First-principles data

| Compound | Space group | Method | B$_{0}$ [GPa] |
|---|---|---|---|
| Rb$_{8}$Hg$_{4}$InSn$_{2}$VTe$_{16}$ | P$\bar{4}$2m | r2SCAN+rVV10 | 20 |
| LiSr$_{3}$VO$_{6}$ | R$\bar{3}$c | DFT (PBEsol) | 110 |